Computed values

Crystal, Symmetry, System, Method, Result
trigonal Al2C2FeV3, P3m1, +1% (0001) biaxial strain, GGA-PBEsol, total magnetic moment per atom 0.22 μB per atom
rhombohedral CrV4, R-3m, -2% strain applied along the [0001] axis, BEEF-vdW, cell volume per atom 13.0 Å³/atom